First-principles data

bare W(110) surface, methoxo(methyl)bis(methylcyclopentadienyl)hafnium adsorbed on a full inhibitor layer of acetic acid (bound by AcOH → C2H3O2* + ½ H2; 7.4 per nm²), in-plane cell area 1.48 nm², pressure of the gas 10 Pa; transition-state theory on optB88-vdW//r²SCAN+rVV10 (remark: not checked against measurements; its electronic state is in doubt; with estimated vibrations); common logarithm of the fraction of sites occupied by the intact molecule at equilibrium at 250 °C, disregarding reactions: -8.0
F-43m 3C-SiC with Te impurities filling 3.12% of the Si sites (N_Te = 1.5×10²¹ cm⁻³), periodic impurity array (q = 0), undoped r2SCAN latt. params., site sym. -43m; r2SCAN (remark: the same calculation in HSE06 missed its lab check; another form is close in energy, and other methods may prefer it); [m$_{opt}$(SOC) − m$_{opt}$(no SOC)]/m$_{opt}$(no SOC) for the rigid-band pristine host with the same number of electrons: 0.0 %
interstitial H near the interface of amorphous HfO2 on amorphous SiO2, 3.8 Å into the amorphous HfO2 from interface 1, bonded to 1 O at charge +1, bonded to 3 Hf at charge -1; HSE06 (remark: one site in one model; this method missed its lab check; includes rebonding); ΔQ = (Σ m$_i$ ΔR_i²)^½ between charge states +1 and -1: 7.8 amu^½ Å
amorphous form of InGaZnO$_4$, H atom (neighbours Zn at 1.71 Å (which has 3 O), In at 1.91 Å (4 O); nearest O at 2.50 and 2.57 Å) at an O vacancy holding one H (charge 0; as H on metal; the missing O was bonded to 3 In and 1 Zn; nearest metals In at 2.1 Å, Zn at 2.3 Å, In at 2.5 Å, In at 2.8 Å and Ga at 3.0 Å); HSE06 on r²SCAN geometries (remark: not checked against measurements; a learned potential made the glass; this form is never the stable one in HSE06); isotropic hyperfine constant A$_{iso}$ of ¹H: 3.8 MHz; ¹H hyperfine coupling tensor principal component (smallest in magnitude): 3.0 MHz; second-strongest principal hyperfine coupling to the hydrogen-1 nucleus: 3.2 MHz; ¹H hyperfine coupling tensor principal component (largest in magnitude): 5.1 MHz
Si(100)-(2×1), with one H on each dimer atom, F atom (bonded to Si of the surface) of reacted hexafluorobutadiene (split into C4F5 (on Si) and F (on Si)), coverage 0.85 per nm²; r²SCAN ΔSCF on r²SCAN+rVV10 geometries (remark: not checked against measurements; other products may be lower); F 1s core-level shift relative to F bonded to C in gas-phase C$_4$F$_6$ (heavy-atom neighbor at 1.35 Å): -3.21 eV; initial-state part of the F 1s shift (relative to F bonded to C in gaseous C4F6, 1.35 Å from its heavy neighbour): -1.23 eV; final-state (screening) part of the F 1s shift (relative to F bonded to C in gaseous C4F6, 1.35 Å from its heavy neighbour): -1.98 eV
Ir(111), with a quarter layer of O in fcc hollows (2×2), Cl atom (bonded to Ta; Cl-Ta 2.34 Å) of intact adsorbed TaCl5, coverage 0.98 per nm²; r²SCAN ΔSCF on r²SCAN+rVV10 geometries (remark: not checked against measurements; at best metastable, as a reacted form is lower; a bond of the surface opens); ΔE$_B$(Cl 2p3/2) vs. TaCl$_5$(g) (Cl bound to Ta, 2.27 Å from its heavy neighbor) after adding the work function Φ of the adsorbate-free surface: -3.07 eV; initial-state part of the Cl 2p3/2 shift (relative to Cl bonded to Ta in gaseous TaCl5, 2.27 Å from its heavy neighbour, after adding the adsorbate-free surface's work function): -1.42 eV; final-state (screening) part of the Cl 2p3/2 shift (relative to Cl bonded to Ta in gaseous TaCl5, 2.27 Å from its heavy neighbour, after adding the adsorbate-free surface's work function): -1.65 eV
Cl–Sb pair (neutral atoms, isolated), unrestricted formalism, lowest electronic state obtained; scalar-relativistic r²SCAN; expectation value of S² at a separation of 2 Å: 2.01; expectation value of S² at a separation of 2.2 Å: 2.01
gas-phase oxidative-addition pathway from RhH(CO)$_3$ + SiH$_2$Cl$_2$ to RhH(SiH$_2$Cl)Cl(CO)$_3$; ωB97M-V//ωB97X-D3(BJ) (remark: this method missed its lab check on activation energies); ΔH‡ (298 K, singlet path, vs. separated reactants): 56.6 kJ/mol
reaction Ni(tmeda)(C2H4)Cl* → Ni(tmeda)Cl* + C2H4* on Al/Ni-terminated NiAl(110), tmeda: tetramethylethylenediamine; harmonic transition-state theory on optB88-vdW//rev-vdW-DF2 (remark: the same calculation in rev-vdW-DF2 missed its lab check on barriers; a bond is so stretched that an adsorbate may be little more than its pieces; only an estimate, as no saddle converged); log10 of the forward rate constant in s⁻¹ at 200 °C: 13.0; log10 of the forward rate constant in s⁻¹ at 300 °C: 13.1; log10 of the forward rate constant in s⁻¹ at 400 °C: 13.1
Al$_7$InN$_8$ (Cm), substitutional Ni on the Al site, atomically ordered alloy, substitution at the 2a Wyckoff site, 4 neighbouring N atoms, average site–N distance 1.91 Å; r2SCAN; nearest-neighbour distance d$_{NN}$ of Ni (neighbour: N), charge +2: 1.85 Å; displacement of Ni from the lattice site in charge state +2: 0.01 Å; nearest-neighbour distance d$_{NN}$ of Ni (neighbour: N), charge +1: 1.89 Å; displacement of Ni from the lattice site in charge state +1: 0.01 Å; nearest-neighbour distance d$_{NN}$ of Ni (neighbour: N), charge 0: 1.94 Å; displacement of Ni from the lattice site in charge state 0: 0.01 Å
RhCl(PF3)2 adsorbed on Al/Rh-terminated RhAl(110); RPBE//rev-vdW-DF2 (remark: the same calculation in rev-vdW-DF2 missed its lab check; some starts fell apart, so it may be short-lived); adsorption energy E$_{ads}$ (negative = bound): -1.56 eV; formation energy relative to Rh(s), HCl(g), HF(g), PH$_3$(g) and H$_2$(g): -3.67 eV
bare m-ZrO$_2$(-111) surface, ordered monolayer of the sulfonic acid C18H38O3S (R-SO3H → RSO3* + H*, R = octadecyl, H* on a surface anion), Γ = 4.51 molecules nm⁻², 2/cell; rev-vdW-DF2 (remark: this kind of calculation missed its lab check; such changes were mostly too negative); coating-induced work function change Δφ from the vacuum level shift under flat-band conditions: -0.40 eV
indium (I4/mmm), body-centred tetragonal structure, in tension along [100], other stresses relaxed; r2SCAN (remark: in r2SCAN the structure is unstable, or nearly so, even before it's strained; past the peak, where the crystal may have given way); transverse strain perpendicular to the loading direction and to [010] at 2.8% tensile strain: -3.7 %
tetragonal (P42/nmc) ZrO2 with La on 12.5% of the cation sites and compensating vacancies on 3.12% of the O sites, with the dopants filling adjacent cation planes in turn, normal to the polar phase's a axis, Zr$_{28}$La$_4$O$_{62}$ cell at its equilibrium lattice parameters; LDA (remark: the same calculation in r2SCAN+rVV10 missed its lab check; the tetragonal cell is distorted, and is tetragonal only on average; the cell is held, and may deform if free; functionals disagree widely); mean static relative permittivity at constant strain: 138.7; lowest principal clamped static permittivity ε^S: 31.7; intermediate principal value of the clamped static dielectric tensor: 35.9; ε$_{max}$^S (static, largest principal value): 348.5
TiN(111), with a full layer of F in the places of the next N, bis(cyclopentadienyl)ruthenium adsorbed, 0.93 nm² cell; r²SCAN+rVV10; difference in cell dipole moment, after minus before adsorption (positive if its positive end points outward): 0.02 e Å; change in work function upon adsorption: -0.05 eV; ZPE correction to the adsorption energy: 0.02 eV; ΔS$_{ads}$ (harmonic, 250 °C, 1 bar): -153 J/(mol K)
interstitial H in a non-crystalline In-Ga-Zn mixed oxide (In:Ga:Zn = 2:1:1 by moles of metal), mean of the samples; HSE06 (relaxed in HSE06) + transition-state theory with r²SCAN prefactors (remark: a learned potential made the glass; the activation energy is too high, to judge by measurements); diffusion activation energy of the defect (charge state +1, 100–400 °C): 1.28 eV